## mercury zinc sulfide HgZn₅S₆ (P3m1)
DFT (PBE) results
CBM effective mass: 0.16 mₑ

## sodium tantalum nitride NaTaN₂ (R3̄m), biaxially strained by +1.5% in the (0001) plane
DFT (PBEsol) results
calculated direct gap E_g,dir: 1.795 eV

## As₃Ga₂PSb₂ (Pm)
DFT (PBEsol) results
E_f: -0.06 eV atom⁻¹

## Al₃P₂Sb (Cc)
DFT (PBE) results
E_f: -0.44 eV atom⁻¹

## barium indium phosphide BaIn₂P₂ (P6₃/mmc)
DFT (PBEsol) results
remark: doubtful: the gap is so narrow that the bands may be crossed or inverted
calculated band-gap energy: 0.13 eV

## intermetallic CoCu₂ (Fm3̄m)
DFT (PBE) results
cell volume per atom: 14.0 A^3/atom

## C₇GeSi₈ (P3m1), under 4 GPa
rev-vdW-DF2 results
volume change: -3.372 %

## Pb3GeTe4 (P4/mmm)
SevenNet-0 (machine-learned potential) results
E_f: -0.32 eV atom⁻¹

## CGe₃Si₃Sn (Cm), uniaxial ε_[100] = +2%, ε_⊥ = 0
GFN1-xTB (tight binding) results
energy difference ΔE with respect to the unstrained lattice: 3.749 meV per atom
σ (uniaxial, tension positive): 2.932 GPa

## AsGa₃P₂ (Imm2)
GFN1-xTB (tight binding) results
Debye characteristic temperature from elastic data: 343.5 K

## intermetallic Fe₂Rh₃In (P3̄m1), biaxially strained by +1% in the (112̄0) plane
DFT (r2SCAN) results
DOS within ~0.2 eV of E_F: 0.760 states/eV per atom
spin polarisation in the vicinity of the Fermi level: -66.98 %
maximum spin magnetic moment on a single atom: 3.345 μ_B

## CdSeTeZn (Pmm2), biaxially strained by -2% in the (001) plane
PET-MAD-S 1.6 (machine-learned potential) results
cell volume per atom: 28.1 A^3/atom